{"compound": "gallium arsenide", "system": "Au_Ga defect, q = -2, no scattering by free electrons or holes", "method": "HSE06 (partly with r²SCAN force constants) + T-matrix and Boltzmann transport", "remark": "the same calculation in r2SCAN missed its lab check on dopants that give free carriers; the defect's scattering is probably a little low; from a small supercell, whose images affect the defect strongly", "κ_lat(300 K) at a defect concentration of 1×10¹⁷ cm⁻³ [W/m-K]": 45.9, "lattice thermal conductivity at room temperature for a defect concentration of 1 × 10¹⁸ cm⁻³ [W/m-K]": 44.2, "κ_lat(300 K) at a defect concentration of 1×10¹⁹ cm⁻³ [W/m-K]": 37.8, "300 K lattice thermal conductivity at a defect density of 1E20 cm-3 [W/m-K]": 22.7, "300 K lattice thermal conductivity at a defect density of 1E21 cm-3 [W/m-K]": 8.63}
{"compound": "coherent epitaxial Pb film on Mg(0001)", "method": "rev-vdW-DF2", "remark": "the same calculation in r2SCAN+rVV10 missed its lab check on wetting", "wetting energy per atom for monolayer 1 (relative to unstrained bulk metal, negative if wetting is favorable) [eV]": 0.02, "layer-resolved formation energy per atom, ML 2, relative to unstrained bulk metal [eV]": 0.29, "γ(1 ML/substrate) − γ(bare substrate), with μ_metal = E_bulk [J m-2]": 0.04, "E_buried − E_overlayer per film atom, for the first monolayer under the top substrate layer [eV]": 0.11}
{"compound": "pair of neutral H and Sn atoms in vacuum", "system": "lowest potential curve found, separated-atom asymptote set to zero", "method": "scalar-relativistic CCSD(T)", "remark": "not checked against measurements", "interaction energy ΔE_int at 0.6 Å [eV]": 67.10, "interaction energy ΔE_int at 0.7 Å [eV]": 40.95, "interaction energy ΔE_int at 0.8 Å [eV]": 25.53, "interaction energy ΔE_int at 0.9 Å [eV]": 15.50, "interaction energy ΔE_int at 1 Å [eV]": 8.896, "interaction energy ΔE_int at 1.1 Å [eV]": 4.518}
{"compound": "otherwise H-covered Si(001)-2×1", "system": "band of the antisymmetric Ge-H stretch of GeH3 bonded to Ge (2 modes per cell) at the reacting site after the step GeH4(g) → GeH3* + H* (at the two atoms of one dimer (bare Si and bare Ge)), 2.4 nm² cell", "method": "rev-vdW-DF2", "remark": "the product may have lower forms", "harmonic vibrational frequency (intensity-weighted average) [cm⁻¹]": 2064}
{"compound": "substitutional F on the O site in amorphous Ga-Zn-O (Ga:Zn = 1:1)", "system": "fourfold O site in the pristine host with Ga at 1.89 Å and Zn at 1.94, 1.97 and 2.05 Å, EF = EC, ½F₂ and ½O₂ as references", "method": "r2SCAN", "remark": "a learned potential made the glass; not checked against measurements; one site in one model; includes a lasting rearrangement of the glass", "defect formation energy, q = +1 [eV]": -0.20, "defect formation energy, q = -1 [eV]": 0.11}
{"compound": "oxygen vacancy (V_O) in amorphous indium gallium zinc oxide with In:Ga:Zn = 1:1:2", "system": "simulation cell of 162 atoms, sample ID 5", "method": "HISS", "remark": "a learned potential made the glass; not checked against measurements", "defect level +2/0 below EC (positive = below the CBM), with each charge state at its minimum-energy site [eV]": 0.49}
{"compound": "low-density amorphous InGaZnO₄ (5.53 g/cm³)", "system": "O atom (bonded to 3 Ga at 1.88 to 1.92 Å), quenched structure 7, no defects", "method": "HSE06 on r²SCAN geometries", "remark": "such values missed their lab check; a learned potential made the glass", "nuclear quadrupole coupling constant C_Q of ¹⁷O [MHz]": 5.64}
{"compound": "Pd impurity at the Σ5 (310)[001] symmetric tilt grain boundary in face-centered cubic Cu", "system": "most favorable segregation site, 1 solute per 0.81 nm²", "method": "r2SCAN", "shortest Pd–Cu interatomic distance involving the solute [angstrom]": 2.63, "Q_Bader(Pd solute) [e]": -0.27, "Voronoi polyhedral volume of the Pd solute atom [Å^3]": 14.5}
{"compound": "SiH2Cl2 adsorbed on Si-terminated ZrSi2(021) (axes c < a < b)", "method": "rev-vdW-DF2", "remark": "this method missed its lab check on binding energies", "adsorption Gibbs free energy ΔG_ads(T, p) at T = 200 °C and p = 10 Pa, harmonic approximation [eV]": 0.74, "adsorption Gibbs free energy ΔG_ads(T, p) at T = 300 °C and p = 10 Pa, harmonic approximation [eV]": 0.98, "adsorption Gibbs free energy ΔG_ads(T, p) at T = 400 °C and p = 10 Pa, harmonic approximation [eV]": 1.21}
{"compound": "CpH* on Al₃Sc(111) (Al/Sc termination)", "method": "r²SCAN+rVV10//rev-vdW-DF2", "remark": "the same calculation in rev-vdW-DF2 missed its lab check on binding energies", "adsorption Gibbs free energy ΔG_ads(T, p) at T = 200 °C and p = 10 Pa, harmonic approximation [eV]": 0.03, "adsorption Gibbs free energy ΔG_ads(T, p) at T = 300 °C and p = 10 Pa, harmonic approximation [eV]": 0.30, "adsorption Gibbs free energy ΔG_ads(T, p) at T = 400 °C and p = 10 Pa, harmonic approximation [eV]": 0.57}
{"compound": "clean TiN(100)", "system": "reaction APTES → C9H22NO3Si* + H* (by C-H scission, with the H going to the surface's N; APTES = (3-aminopropyl)triethoxysilane), 1.16 nm² supercell", "method": "RPBE//r²SCAN+rVV10", "remark": "not checked against measurements", "reaction energy from the separated reactants to the adsorbed products [eV]": 1.96}
{"compound": "amorphous multicomponent oxide with In, Ga and Zn cations in a mole ratio of 1:2:1", "system": "O atom (bonded to 1 Ga and 3 Zn; 3.64 Å from the defect) at an O vacancy holding two H (charge +2; as one H on metal and a hydroxyl; the missing O was bonded to 1 In, 2 Ga and 1 Zn; nearest metals Zn at 1.8 Å, In at 2.0 Å, Ga at 2.4 Å, Ga at 2.8 Å and Ga at 3.2 Å)", "method": "r2SCAN", "remark": "not checked against measurements; a learned potential made the glass; includes a lasting rearrangement of the glass; without the cell's charged background, about 0.2 eV higher per unit of positive charge; with the core hole its sign may differ", "initial-state O 1s core-level binding energy shift relative to the O average in the defect-free film [eV]": 0.59, "initial-state O 1s core-level binding energy shift relative to the same atom in the defect-free structure [eV]": 0.12}